Computed values

Q: What does PBE+D3(BJ) give for BaSnF4 (P4/nmm) (remark: doubtful)?
A: The lattice parameter c is 10.88 Å and the mean interlayer distance is 10.88 Å.
In experiments on BaSnF4 (P4/nmm), c = 11.336 Å (tetragonal, powder, prepared by dry reaction at high temperature, X-ray diffraction).